Simulation summary

* In3AsSb2 (space group Imm2): r²SCAN cell volume per atom 32.9 Å³ per atom
* Cu3Au-type Ag3Au: PET-OMat-S (machine-learned potential) formation energy per atom -0.06 eV per atom
* Zn2SSe (space group P-4m2), neutral Zn vacancy, under -0.8% of biaxial strain in the (001) plane, 32-atom cell: GGA-PBEsol mean radial displacement of the defect's first coordination shell (positive outward) -0.139 angstrom, maximum change in position of a host atom 0.223 angstrom
* BiSb (space group R3m), (11-20) surface, 11.1 Å film: GGA-PBEsol ionisation energy 4.39 eV